Zr2CuHg (P4/mmm)
functional: HSE06 hybrid DFT
remark: without LO-TO splitting
highest Γ-point phonon frequency: 162 cm^-1

Na2CdGeS4 (I-4)
functional: r2SCAN meta-GGA
formation energy from the elements: -0.96 eV atom⁻¹

Ni3AgAu2In6 (R-3)
functional: r2SCAN meta-GGA
DOS near E_F (about ±0.4 eV): 0.440 states/eV per atom
highest zone-center phonon frequency of the computed cell: 220.6 cm^-1
ΔE_mix vs. P-3m1 NiAuIn2 and P-3m1 NiAgIn2: 1.574 meV atom⁻¹

LaAuZn2In (F222)
functional: r2SCAN meta-GGA
DOS near E_F (about ±0.4 eV): 0.592 states/eV per atom

TiNbZn (Imm2), constrained to the TiNbAl lattice
functional: r2SCAN meta-GGA
electron-phonon mass enhancement parameter λ: 0.390
electronic mean free path at T = 300 K: 4.634 nm

PbZnSSe (P6_3mc)
functional: DFT-LDA
frequency of the lowest Γ-point optical mode (negative values denote imaginary frequencies): 19.10 cm^-1

In5N4Sb (R3m)
functional: DFT (PBEsol)
DOS near E_F (about ±0.2 eV): 0.144 states/eV per atom

Mo2RuAg (P4mm)
functional: TM
theoretical E_g: 0.00 eV

PtCuAgZn (P4mm)
functional: DFT (PBEsol)
bulk modulus B_0: 162 GPa

BaAg2As2 (P4/mmm)
functional: HSE06 hybrid DFT
frequency of the lowest Γ-point optical mode (negative values denote imaginary frequencies): 73.57 cm^-1

Ti3SO5 (P31m)
functional: HSE06+D3(BJ)
theoretical E_g: 3.35 eV

Cu2GeS2Te (Imm2), at 12 GPa
functional: r2SCAN+D3(BJ)-ATM+SOC
theoretical smallest direct gap: 0.947 eV